formula  space group  method  near-Fermi-level density of states (DOS, window half-width ≈ 0.2 eV) [states/eV per atom]
intermetallic Zn₂Al₇  P3̄1m, no. 162  vdW-DF2  0.351